Computed values

VS2F5 (P1) by r²SCAN+U+rVV10 -> maximum spin moment within an atomic sphere 0.77 Bohr magnetons
tetragonal La2Rh5C3 (P4/mbm) by r²SCAN -> reflectivity at 450 nm 46 %, reflectivity at 550 nm 48 %, reflectivity at 633 nm 53 %, reflectivity at 650 nm 54 %
cubic Cs2GeF6 (caesium hexafluorogermanate) (Fm-3m) by r²SCAN -> mean Cs Bader volume 35.2 Å3, mean Ge Bader volume 5.4 Å3, mean F Bader volume 15.7 Å3
trigonal LiTlPtF6 (P-31c) by HSE -> calculated electronic band gap 4.15 eV
triclinic C11H17ClO3Pd (P-1) by r²SCAN+rVV10 -> n-type DOS effective mass 7.2 m_0, Nc at 300 K 4.9e+20 cm⁻³, energy distance from the lowest conduction band to the next 0.04 eV, hole mass 6.5 m_0, mdh* 11 m_0, effective density of states for holes at T = 300 K 8.8e+20 cm⁻³
monoclinic La5Si2 (C2/c) by r²SCAN -> product of resistivity and electron mean free path along the least favourable axis 40.5 ×10⁻¹⁶ Ω m², transport spin polarisation 12 %
tetragonal Cs2IrBr2F4 (I4/mmm) by r²SCAN+rVV10 -> magnetic moment 0.11 μB per atom
hexagonal Na3Sr3AlAs4 (P63mc) by r²SCAN+rVV10 -> energy above hull (E_hull) 0.0 meV atom⁻¹, cohesive energy of the solid 3.34 eV atom⁻¹, crystallographic density Dx 3.66 g/cc
tetragonal NaEuCr2O8 (I-4) by r²SCAN -> energy above hull (E_hull) 21 meV atom⁻¹, cohesive energy of the solid 4.97 eV atom⁻¹, crystallographic density Dx 4.57 g/cc
Rb3VSe4 (I-43m) by r²SCAN with spin–orbit coupling -> energy separation between the VBM and the split-off band 0.19 eV, magnitude of the valence-band spin splitting 0.00 meV, CB spin splitting 0.00 meV
B2 LuZn (Pm-3m) by r²SCAN -> Im ε_inter at ħω = 3 eV 14, Im ε_inter at ħω = 5 eV 5.1
tetragonal GdCo4B4 (P42/nmc) by r²SCAN -> ωp 2.97 eV, rms electron group velocity at EF 3.32 ×10⁵ m/s, ρ0 × λ 20.3 ×10⁻¹⁶ Ω m², ωp,min 2.62 eV, ħω_p (max) 3.13 eV, electrical resistivity times electron mean free path (ρ·λ) for transport along the best axis 18.7 ×10⁻¹⁶ Ω m²
orthorhombic AgNbO(SeO3)2 (Cmcm) by r²SCAN+rVV10 -> number of 2p electrons per oxygen atom in filled states 4.8, normalized first moment of the occupied O 2p projected density of states about the VBM -3.91 eV
monoclinic C6H4Cl3N (P21) by r²SCAN+rVV10 -> n-type DOS effective mass 7.9 m_0, Nc at 300 K 5.6e+20 cm⁻³, energy distance from the lowest conduction band to the next 0.00 eV, hole mass 38 m_0, mdh* 12 m_0, effective density of states for holes at T = 300 K 1.1e+21 cm⁻³
orthorhombic BaAg4Ge2 (Cmmm) by r²SCAN -> number of 4p electrons per germanium atom in filled states 3.4, occupied Ge 4p band center relative to the Fermi level -2.66 eV
K2CeSnSe4 (P2/m) by HSE (remark: HSE06 closes the semilocal gap, though in our runs on magnetic salts it nearly always widened so narrow a gap, so its electrons may have settled in another state) -> calculated electronic band gap 0.00 eV